Formula & Symmetry & System & Method & Mean electron mass [electron masses] \\
\hline
trigonal MgGeNP & #156 & +1% uniaxial deformation along [11-20] & optB88-vdW & 0.31 \\